- SiH2(NMe2)2 adsorbed on α-quartz SiO2(0001) with 9.7 geminal silanols per nm², molecular adsorbate, areal density 0.70 nm⁻²: r²SCAN+rVV10 minimum H-bond length, surface O-H···N (H···acceptor distance) 1.56 Å, largest Si-N bond length change, adsorbed minus free molecule 0.057 Å, largest C-N bond length change, adsorbed minus free molecule 0.025 Å, largest Si-H bond length change, adsorbed minus free molecule -0.011 Å
- Co2(CO)8 adsorbed on hydroxylated α-Al2O3(0001), with 15.3 bridging OH per nm², coverage 0.73 per nm², intact: r²SCAN+rVV10 shortest O-H···O hydrogen bond length, from surface H to acceptor O 2.09 Å
- CF3COOH adsorbed on β-Si3N4(0001) with 6.0 F and 6.0 NH per nm², coverage 0.67 per nm², intact: r²SCAN+rVV10 minimum H-bond length, adsorbate O-H···F (H···acceptor distance) 1.84 Å, largest C-O bond length change, adsorbed minus free molecule -0.016 Å, largest O-H bond length change, adsorbed minus free molecule 0.010 Å, largest C-F bond length change, adsorbed minus free molecule -0.010 Å
- EtCOOH adsorbed on Si(100)-(2×1), with one OH and one H on each dimer, and every OH on the same side of the row, coverage 0.85 per nm², intact: r²SCAN+rVV10 (remark: at best metastable, as a reacted form is lower in r2SCAN+rVV10) shortest O-H···O hydrogen bond length, from the adsorbate's H to the acceptor 1.65 Å, largest C-O bond length change, adsorbed minus free molecule -0.039 Å, largest O-H bond length change, adsorbed minus free molecule 0.031 Å